First-principles data

orthorhombic MoHfN2 (Pmm2, no. 25), lattice parameters set to WMoN2 values / GGA-PBE / DOS within ~0.2 eV of EF 0.071 states/eV per atom